Simulation summary

orthorhombic AlYO3 (Pnma); DD-PBE0 on r2SCAN+rVV10 geometries; calculated Eg: 8.03 eV